Simulation summary

Li4PH(001) (I41/a, tetragonal), 6.0 Å thick | DFT (r2SCAN) | conduction band minimum below the vacuum level 1.52 eV
theta-Al2O3(001), 21.7 Å thick | DFT-LDA | surface energy per unit area 1.90 J m⁻² [experimental value: Al2O3 (phase not stated): mean surface energy 0.905 J/m² (polycrystal)]
NiAs-type CrSb(10-10) (P63/mmc, hexagonal), 13.9 Å thick | PET-OMat-S (machine-learned potential) | surface energy per unit area 0.89 J m⁻²
Cu2HfSrSb4 (P4mm, tetragonal), neutral vacancy on the Sr sublattice, 32-atom cell, μ_i = μ_i(pure element) | DFT (PBE) | defect formation energy 2.86 eV
ZB InP(110), 4.2 Å thick | HSE06@PBE | calculated minimum direct band gap 2.565 eV [experimental value: bulk InP (F-43m): band gap 1.34 eV (298 K)]
tetradymite-type Sb2SeTe2 (R-3m), neutral Sb vacancy, 35-atom cell | PBE+D3(BJ) | average outward displacement of the defect's nearest neighbors -0.017 Å | displacement d_max of the most displaced host atom 0.097 Å
MoB4(110) (Immm, orthorhombic), 10.2 Å thick | DFT-LDA | electronic DOS in a window of about ±0.2 eV centered on the Fermi energy 0.247 states/eV per atom
NiCoSrBaO5 (Pmmm, orthorhombic) | DFT (PBEsol) (remark: doubtful: it includes the strain energy of another functional's geometry) | alloy formation enthalpy from the P4/mmm parent compounds Sr2CoNiO5 and Ba2CoNiO5 7.056 meV atom⁻¹
MoTi(100) (Cmmm, orthorhombic), 11.1 Å thick | DFT (PBE) | E_vac − E_F 3.69 eV
B1 NaF, Hg substituting for Na, 1 in every 16 substituted | DFT (PBEsol) | M_tot per cell 1 μ_B | largest atomic spin magnetic moment 0.392 μ_B
ZrNI (R-3m), sheet, 2 layers | PBE+D2 | calculated VBM–CBM gap 0.70 eV
BiSbSe3 (R3m, rhombohedral) | PET-OMat-S+D3(BJ) (machine-learned potential) (remark: without LO-TO splitting) | highest Γ-point phonon frequency 196 cm^-1
CrLi2O3 (C2/c, monoclinic) | DFT (PBE) | shortest nearest-neighbor distance 1.752 Å
Sc2Ge2Te5 (P-3m1, trigonal), neutral vacancy on the Sc sublattice, 36 atoms/cell | vdW-DF-cx (remark: doubtful: the moment doesn't fit the electron count, so bands are partly filled on this k-mesh) | calculated largest energy gap near the Fermi level 0.573 eV | calculated highest occupied to lowest unoccupied eigenvalue gap 0.000 eV
GaAlPt (F-43m, cubic) | MACE-MPA-0 (machine-learned potential) | maximum phonon frequency at Γ (simulation cell) 246.6 cm^-1 | alloy formation enthalpy from the Fm-3m parent compounds PtGa2 and PtAl2 4.153 meV atom⁻¹
PtTe2 (P-3m1), (11-20) surface, 6.1 Å film | SevenNet-l3i5 (machine-learned potential) | surface energy per unit area 0.56 J m⁻²
BiSbSeTe2 (Cm, monoclinic), Br substituting for Te (site 1 of 4), 1 in every 12 substituted | DFT-LDA (remark: doubtful) | M_tot per cell 0.000 μ_B | largest atomic spin magnetic moment 0.000 μ_B
Mo2Nb2SSe7 (P3m1, trigonal), neutral Mo antisite on the Se site (site 1 of 7), 36 atoms/cell | rev-vdW-DF2 | average outward displacement of the defect's nearest neighbors -0.161 Å | displacement d_max of the most displaced host atom 0.162 Å
MoWC (P3m1, trigonal) | DFT (PBEsol) | electronic DOS in a window of about ±0.2 eV centered on the Fermi energy 0.466 states/eV per atom | average band velocity magnitude at E_F 6.557 10⁵ m/s | shear modulus (VRH average) 161.0 GPa | E_Hill 412.1 GPa | elastic stiffness c11 526.5 GPa | elastic stiffness c12 152.7 GPa
MoW2TeO12 (P1, triclinic) | HSE03 | calculated VBM–CBM gap 1.94 eV
AlFe2W (Fm-3m, cubic) | EAM (force field) (remark: not the ground state) | cell volume per atom 13.6 Å³ per atom
ilmenite-type MgGeO3(0001), 9.2 Å thick | DFT (PBEsol) | ionization potential 5.85 eV
corundum-type Ti2O3 (R-3c), (0001) surface, 4.7 Å film | DFT (PBE) | electronic DOS in a window of about ±0.2 eV centered on the Fermi energy 0.666 states/eV per atom
rutile VO2 (P42/mnm), neutral V vacancy, 24-atom cell, O-rich | DFT (PBEsol) | defect formation energy -2.59 eV
CuPt-ordered Ga2PAs(11-20), 7.8 Å thick | DFT (PBEsol) (remark: doubtful: it includes the strain energy of another functional's geometry) | surface energy per unit area 0.74 J m⁻²
beta-tin-type InSb(100) (I-4m2, tetragonal), 14.5 Å thick | DFT (PBE) | electronic DOS in a window of about ±0.2 eV centered on the Fermi energy 0.476 states/eV per atom
Al6NP2As3 (Cm, monoclinic) | DFT (r2SCAN) | enthalpy of formation -0.66 eV per atom
Ga2AlP3 (P3m1), (11-20) surface, 7.7 Å film | PBE+SOC | calculated VBM–CBM gap 1.28 eV
Li2HOI(001) (Pnma, orthorhombic), 6.5 Å thick | MACE-MPA-0 (machine-learned potential) | surface energy per unit area 0.20 J m⁻²
Ir2HgCdO6 (Amm2, orthorhombic) | DFT (PBE) (remark: doubtful: the cell and its end members may not have kept one structure) | alloy formation enthalpy from the Cmcm parent compounds CdIrO3 and HgIrO3 8.825 meV atom⁻¹
NbTaLi2O6 (R3, rhombohedral) | HSE06@PBE | calculated VBM–CBM gap 5.46 eV
PbZn2Cd2GeO8 (Pmm2, orthorhombic) | DFT (r2SCAN) (remark: doubtful) | hole effective mass m_h* harmonically averaged over directions 1.158 mₑ